Simulation summary

With DFT-r2SCAN, we obtain for Nb<sub>6</sub>SnSe<sub>8</sub> (space group P-3) a magnetization M of 0.0 μB/atom. Calculations on LiTb2Ni6Al7Si2 (space group Cmmm) with DFT-r2SCAN (remark: 4f moments left out) yield a magnetization M of 0.0 μB/atom. Calculations on InV7O18 (space group P1) with r2SCAN+U (remark: the magnetic order is undecided) yield a magnetization M of 0.1 μB/atom. Calculations on RuW<sub>3</sub>P<sub>4</sub> (space group Pm) with DFT-r2SCAN yield a magnetization M of 0.0 μB/atom. With DFT-HSE06, we obtain for ordered BeSe<sub>0.5</sub>S<sub>0.5</sub> (space group R3m) a magnetization M of 0.0 μB/atom. With DFT-r2SCAN, we obtain for ThPd<sub>6</sub>O<sub>8</sub> (space group Fm-3m) a magnetization M of 0.0 μB/atom. With r2SCAN+rVV10, we obtain for B<sub>2</sub>AsP (space group R3m) a magnetization M of 0.0 μB/atom. With DFT-r2SCAN, we obtain for AlCu<sub>2</sub>Li (space group Fm-3m) a magnetization M of 0.0 μB/atom. With DFT-r2SCAN, we obtain for InZnPS (space group R3m) a magnetization M of 0.0 μB/atom. Calculations on SnIn<sub>3</sub>Y<sub>4</sub>N<sub>4</sub> (space group P4/nmm) with DFT-r2SCAN yield a magnetization M of 0.0 μB/atom. Calculations on Be<sub>4</sub>MgTe<sub>5</sub> (space group P2<sub>1</sub>) with HSEsol yield a magnetization M of 0.0 μB/atom. With DFT-PBEsol, we obtain for BeY<sub>6</sub>I<sub>12</sub> (space group R-3) a magnetization M of 0.0 μB/atom. With DFT-PBEsol, we obtain for CrTiO2N (space group Cc) a magnetization M of 0.0 μB/atom. Calculations on orthorhombic barium disilicide with DFT-r2SCAN yield a magnetization M of 0.0 μB/atom. Calculations on CdTi<sub>3</sub>O (space group Pm-3m) with DFT-r2SCAN yield a magnetization M of 0.0 μB/atom. Calculations on FeNi8 (space group Cmmm) with DFT-r2SCAN yield a magnetization M of 1.0 μB/atom. With DFT-r2SCAN, we obtain for Rb<sub>20</sub>Ge<sub>5</sub>O<sub>4</sub> (space group I222) a magnetization M of 0.0 μB/atom. Calculations on BaHfSe3 (space group P63/mmc) with r2SCAN+rVV10 yield a magnetization M of 0.0 μB/atom. Calculations on AlCs<sub>8</sub>O<sub>4</sub> (space group I4/mcm) with DFT-r2SCAN yield a magnetization M of 0.0 μB/atom. With PBE0, we obtain for TaZrYO<sub>6</sub> (space group P312) a magnetization M of 0.0 μB/atom. Calculations on PtZnAg<sub>2</sub>O<sub>4</sub> (space group P2/c) with DFT-HSE06 yield a magnetization M of 0.0 μB/atom. Calculations on SrZnC<sub>2</sub>N<sub>4</sub> (space group Ccce) with HSEsol yield a magnetization M of 0.0 μB/atom. Calculations on Sr<sub>2</sub>Hf<sub>2</sub>O<sub>2</sub>F<sub>10</sub> (space group C2/m) with r2SCAN+rVV10 yield a magnetization M of 0.0 μB/atom. With DFT-r2SCAN, we obtain for ScBa<sub>3</sub>N<sub>3</sub> (space group Cmce) a magnetization M of 0.0 μB/atom. With DFT-r2SCAN, we obtain for Ta4ReRu (space group Cmmm) a magnetization M of 0.0 μB/atom. With DFT-r2SCAN, we obtain for AlV4Se8 (space group F-43m) a magnetization M of 0.5 μB/atom. Calculations on ZrSc<sub>3</sub>N<sub>3</sub> (space group Cm) with DFT-r2SCAN yield a magnetization M of 0.0 μB/atom. With DFT-r2SCAN, we obtain for Bi<sub>2</sub>Li (space group Pnnm) a magnetization M of 0.0 μB/atom. With DFT-r2SCAN, we obtain for FePrOS<sub>2</sub> (space group Pbcm) (remark: 4f moments left out) a magnetization M of 0.0 μB/atom. Calculations on InMg<sub>2</sub>PSe<sub>2</sub> (space group P3m1) with r2SCAN+rVV10 yield a magnetization M of 0.0 μB/atom. With optB86b-vdW, we obtain for SiTeS (space group P2<sub>1</sub>/c) a magnetization M of 0.0 μB/atom. Calculations on TiHf<sub>3</sub>Pb<sub>4</sub>O<sub>12</sub> (space group Pm) with HSEsol yield a magnetization M of 0.0 μB/atom.